Task: estimate the r²SCAN with HSE06's shift result for a-Si₀.₅₇Ca₀.₄₃O₁.₅₇ (remark: a learned potential made the glass).
Answer: calculated Tauc gap 6.261 eV and refractive index at 633 nm 1.605

Task: estimate the r²SCAN with HSE06's shift result for amorphous La41Si40Zr19 oxide (remark: a learned potential made the glass).
Answer: calculated Tauc gap 5.790 eV and refractive index at 633 nm 1.891

Q: What does r²SCAN with HSE06's shift give for amorphous Al47B31Y22 oxide (remark: a learned potential made the glass)?
A: The calculated Tauc gap is 6.211 eV and the refractive index at 633 nm is 1.689.

Task: estimate the r²SCAN with HSE06's shift result for a-Si₀.₆₉P₀.₂₁Sr₀.₁O₂.₀₀₅ (remark: a learned potential made the glass).
Answer: calculated Tauc gap 7.168 eV and refractive index at 633 nm 1.505

Q: What does r²SCAN with HSE06's shift give for a-Hf₀.₄₅Al₀.₂₆Nb₀.₂₃Si₀.₀₆O₁.₉₈₅ (remark: a learned potential made the glass)?
A: The calculated Tauc gap is 4.515 eV and the refractive index at 633 nm is 2.003.

Q: What does r²SCAN with HSE06's shift give for a-Ge₃₈Sb₆Se₂₇Te₂₉ (remark: a learned potential made the glass; this method failed a lab check: Tauc gap, between like materials)?
A: The calculated Tauc gap is 0.639 eV.

Q: What does r²SCAN with HSE06's shift give for a-Se₇₃Si₁₆Te₁₁ (remark: a learned potential made the glass; this method failed a lab check: Tauc gap, between like materials)?
A: The calculated Tauc gap is 1.383 eV.

Q: What does r²SCAN with HSE06's shift give for a-Zr₀.₅Hf₀.₂₈Nb₀.₂₂O₂.₁₁ (remark: a learned potential made the glass)?
A: The calculated Tauc gap is 4.464 eV and the refractive index at 633 nm is 2.188.

Task: estimate the r²SCAN with HSE06's shift result for amorphous Si79Mg21 oxynitride with 47% N (remark: a learned potential made the glass).
Answer: calculated Tauc gap 4.977 eV and refractive index at 633 nm 1.772

Task: estimate the r²SCAN with HSE06's shift result for amorphous Hf65Al28Zr7 oxide (remark: a learned potential made the glass).
Answer: calculated Tauc gap 5.529 eV and refractive index at 633 nm 2.007

Task: estimate the r²SCAN with HSE06's shift result for a-Hf₀.₆₃Al₀.₃₇O₁.₈₁₅ (remark: a learned potential made the glass).
Answer: calculated Tauc gap 5.671 eV and refractive index at 633 nm 1.968

Q: What does r²SCAN with HSE06's shift give for a-Y₀.₄Al₀.₃Hf₀.₁₇Ta₀.₁₃O₁.₇₁₅ (remark: a learned potential made the glass)?
A: The calculated Tauc gap is 5.163 eV and the refractive index at 633 nm is 1.969.

Task: estimate the r²SCAN with HSE06's shift result for amorphous Al46B38Zr16 oxide (remark: a learned potential made the glass).
Answer: calculated Tauc gap 5.832 eV and refractive index at 633 nm 1.732

Q: What does r²SCAN with HSE06's shift give for a-Si₀.₆₂Na₀.₂Li₀.₁₈O₁.₄₃ (remark: a learned potential made the glass)?
A: The calculated Tauc gap is 6.127 eV and the refractive index at 633 nm is 1.495.

Q: What does r²SCAN with HSE06's shift give for a-Si₀.₅₆Li₀.₂₉Y₀.₁₅O₁.₄₉ (remark: a learned potential made the glass)?
A: The calculated Tauc gap is 6.571 eV and the refractive index at 633 nm is 1.610.

Q: What does r²SCAN with HSE06's shift give for a-Ta₀.₅₁Ti₀.₃₁Al₀.₁₈O₂.₁₆₅ (remark: a learned potential made the glass)?
A: The calculated Tauc gap is 4.440 eV and the refractive index at 633 nm is 2.102.

Task: estimate the r²SCAN with HSE06's shift result for a-Si₀.₇₄Al₀.₁₈B₀.₀₈OxNy (N/(N+O) = 0.48) (remark: a learned potential made the glass).
Answer: calculated Tauc gap 5.326 eV and refractive index at 633 nm 1.764

Q: What does r²SCAN with HSE06's shift give for a-Nb₀.₆₃Ta₀.₃₇O₂.₅ (remark: a learned potential made the glass)?
A: The calculated Tauc gap is 4.204 eV.

Q: What does r²SCAN with HSE06's shift give for amorphous Si89B11 oxynitride with 72% N (remark: a learned potential made the glass)?
A: The calculated Tauc gap is 4.546 eV and the refractive index at 633 nm is 1.916.

Q: What does r²SCAN with HSE06's shift give for a-Ge₄₂Sb₇Se₂₁Te₃₀ (remark: a learned potential made the glass; this method failed a lab check: Tauc gap, between like materials)?
A: The calculated Tauc gap is 0.569 eV.

Task: estimate the r²SCAN with HSE06's shift result for amorphous Si79Zr21 oxynitride with 56% N (remark: a learned potential made the glass).
Answer: calculated Tauc gap 3.533 eV and refractive index at 633 nm 1.996

Task: estimate the r²SCAN with HSE06's shift result for Zr$_{0.35}$Al$_{0.27}$Ti$_{0.21}$Si$_{0.17}$O$_{1.86}$ glass (remark: a learned potential made the glass).
Answer: calculated Tauc gap 4.509 eV and refractive index at 633 nm 1.981

Task: estimate the r²SCAN with HSE06's shift result for a-S₇Sn₈Te₈₅ (remark: a learned potential made the glass; this method failed a lab check: Tauc gap, between like materials).
Answer: calculated Tauc gap 0.412 eV

Task: estimate the r²SCAN with HSE06's shift result for a-Si₀.₇₃La₀.₂₇OxNy (N/(N+O) = 0.73) (remark: a learned potential made the glass).
Answer: calculated Tauc gap 4.139 eV and refractive index at 633 nm 2.089

Q: What does r²SCAN with HSE06's shift give for a-In₁₆P₁₂Te₇₂ (remark: a learned potential made the glass; this method failed a lab check: Tauc gap, between like materials)?
A: The calculated Tauc gap is 0.759 eV.

Task: estimate the r²SCAN with HSE06's shift result for a-La₀.₅₄Ta₀.₄₆O₁.₉₆ (remark: a learned potential made the glass).
Answer: calculated Tauc gap 5.074 eV and refractive index at 633 nm 2.072

Q: What does r²SCAN with HSE06's shift give for a-Sb₂₆Si₇Te₆₇ (remark: a learned potential made the glass; this method failed a lab check: Tauc gap, between like materials)?
A: The calculated Tauc gap is 0.788 eV.

Task: estimate the r²SCAN with HSE06's shift result for a-Zr₀.₅₃Ta₀.₄₇O₂.₂₃₅ (remark: a learned potential made the glass).
Answer: calculated Tauc gap 4.877 eV and refractive index at 633 nm 2.168

Task: estimate the r²SCAN with HSE06's shift result for a-Ag₅Sb₂₁Si₂₃Te₅₁ (remark: a learned potential made the glass; this method failed a lab check: Tauc gap, between like materials).
Answer: calculated Tauc gap 0.732 eV

Q: What does r²SCAN with HSE06's shift give for a-Si₀.₈₇Ge₀.₀₇Al₀.₀₆O₁.₉₇ (remark: a learned potential made the glass)?
A: The calculated Tauc gap is 6.710 eV and the refractive index at 633 nm is 1.455.

Task: estimate the r²SCAN with HSE06's shift result for amorphous Al60Ca26Ba8Si6 oxide (remark: a learned potential made the glass).
Answer: calculated Tauc gap 5.415 eV and refractive index at 633 nm 1.688

Q: What does r²SCAN with HSE06's shift give for a-Sn₀.₇₂Al₀.₂₈O₁.₈₆ (remark: a learned potential made the glass)?
A: The calculated Tauc gap is 2.681 eV and the refractive index at 633 nm is 1.979.